DFT results

With r2SCAN with HSE06 band edges, we obtain for H at an interstitial site in CaCuN (P42/mmc) an E(+/−) - E_VBM of 1.02 eV and an E_CBM - E(+/−) of 0.36 eV.